Calculated properties

FeCoPd (space group P3m1) by MACE-MPA-0 (machine-learned potential) -> Hill-averaged shear modulus G$_H$ 62.85 GPa, Young's modulus (Voigt–Reuss–Hill average) 166.1 GPa, elastic constant C$_{11}$ 251.7 GPa, elastic constant C$_{12}$ 105.9 GPa, elastic constant C$_{13}$ 94.41 GPa, elastic constant C$_{33}$ 305.1 GPa
Sn2S3Se (space group P3m1), +2% biaxial strain in the (0001) plane by PBE+D3(BJ) -> perpendicular strain ε$_⊥$ along the (0001) normal -1.756 %
In2GaAlN4 (space group P3m1), +1% biaxial strain in the (0001) plane by PET-MAD-S 1.6 (machine-learned potential) -> E(ε) − E(0) 2.615 meV per atom, mean biaxial stress (tension positive) 3.127 GPa
InGaSe$_2$ (space group R3m, #160) by vdW-DF-cx -> volume 27.5 Å³/atom